HSE predicts that Hf on Si's site next to interstitial Li in alpha-quartz SiO2 [P3221] (charge 0, spin 1/2, about C2 symmetry, nucleus: Li with 4 O at 1.82 to 1.98 Å and 1 Si at 2.57 Å, part of the defect, 2.9 Å from the atom with the most spin) (remark: this charge is never the stable one) has a ⁷Li principal hyperfine coupling constant of smallest magnitude of 8.75 MHz, a ⁷Li A-tensor eigenvalue with the second-largest absolute value of 9.26 MHz and a largest-magnitude principal value of the ⁷Li hyperfine tensor of 11.1 MHz.